Simulation summary

According to r²SCAN, a Zn atom (bonded to 4 O; to 5 O without the defect; 2.54 Å from the defect) at an O vacancy (charge +2; the missing O was bonded to 4 Zn; nearest metals Zn at 1.9 Å, Zn at 2.0 Å, Zn at 2.1 Å, Zn at 2.5 Å and Zn at 2.9 Å) in amorphous In-Zn-O with In:Zn = 1:5 (remark: not checked against measurements; a learned potential made the glass; without the cell's charged background, about 0.2 eV higher per unit of positive charge; with the core hole its sign may differ) has an initial-state contribution to the Zn 1s binding energy shift from the average over Zn atoms in the defect-free film of 0.39 eV and a ΔEB(Zn 1s, initial state) with respect to the same site in the defect-free cell of 0.60 eV.
According to r²SCAN, a Ga atom (bonded to 5 O; 2.95 Å from the defect) at interstitial H (charge -1; as a hydroxyl; nearest metals Ga at 2.4 Å, Ga at 2.4 Å, Ga at 2.8 Å, Ga at 3.0 Å and Ga at 3.3 Å) in amorphous Ga2O3 (remark: such values missed their lab check; a learned potential made the glass; metals trap two of the electrons, and in HSE06 such forms are almost never as stable as charge +1; includes a lasting rearrangement of the glass) has a ⁷¹Ga quadrupole coupling C_Q (eQV_zz/h) of 20.9 MHz and an asymmetry parameter η of the electric field gradient tensor of 0.34.
According to B2GP-PLYP-D3(BJ)//ωB97X-D3(BJ), the gas-phase dissociative ionization e⁻ + Sn(SiMe3)Cl3 → Sn(SiMe3)Cl2⁺ + Cl + 2 e⁻ (remark: not checked against measurements) has a thermochemical threshold at 0 K of 10.62 eV.
According to rev-vdW-DF2, the band of the O-H stretch of hydrogen-bonded OH bonded to three Mg (2 modes per cell) at the reacting site after the step O-H* + MoO2Cl2 → O-MoO2Cl* + HCl on hydroxylated MgO(111), with 13.1 bridging OH per nm² (0.9 nm² cell) (remark: the product may have lower forms) has an average length of the stretching bonds of 0.973 Å.
According to HSE06+rVV10 on r2SCAN+rVV10 geometries, a single Ru adatom on free-standing pristine graphene under 2% biaxial tensile strain (remark: the same calculation in r2SCAN+rVV10 missed its lab check) has an E_bind at the most favourable binding site, free-atom reference, positive when bound of 1.62 eV.
According to rev-vdW-DF2, the band of the bend of OH bonded to two Hf (the 2nd highest in wavenumber of 3 such; one mode per cell) at the reacting site after the step OH* + EtSH → SEt* + H2O on hydroxylated monoclinic HfO2(-111), with 2.3 terminal OH and 2.3 bridging OH per nm² (1.3 nm² cell) (remark: not checked against measurements; the product may have lower forms) has an IR intensity per cell with the field normal to the surface of 16 km/mol.
According to optB88-vdW on rev-vdW-DF2 geometries, an ordered monolayer of the thiol C6H6S (R-SH → RS* + H*, R = phenyl, H* on a surface anion) on pristine m-ZrO2(-111) (packing density 2.25 molecules/nm², 1 per supercell) (remark: not checked against measurements) has a reaction energy per molecule relative to the uncoated surface and gas-phase molecules (negative = favorable) of -2.05 eV.
At the HSE06 ΔSCF on r2SCAN+rVV10 geometries level, a C atom (bonded to 3 H and N; one of 4 alike) of intact adsorbed SiH2(NMe2)2 on OH-terminated amorphous Al2O3 (7.2 OH nm⁻²) (surface coverage 0.90 nm⁻²) (remark: not checked against measurements; one small patch, and a learned potential made the glass; the surface is metastable, as it has a lower form) shows a core-level C 1s binding-energy shift (relative to C bonded to 3 H and N in gaseous SiH2(NMe2)2) of -0.11 eV.